Calculated properties

* AcRuCoO₆ (P3̄1c): r2SCAN calculated band gap 0.00 eV
* Ni₂Cu₄Al (C2/m): PBEsol crystallographic density Dx 8.320 g/cc, mean nearest-neighbor separation 2.457 angstrom, cell length a 10.46 angstrom, b-axis lattice constant 2.611 angstrom, c-axis lattice parameter 6.198 angstrom, β angle of the conventional unit cell 110.1 degrees
* Sn₂Hg₂SSeTe₂ (R3m): PBEsol DOS within ~0.2 eV of EF 0.239 states/eV per atom
* IrIn₂ (Fm3̄m), at the lattice parameters of IrPb₂: LAK DOS within ~0.2 eV of EF 0.533 states/eV per atom, average Fermi velocity 7.623 10⁵ m/s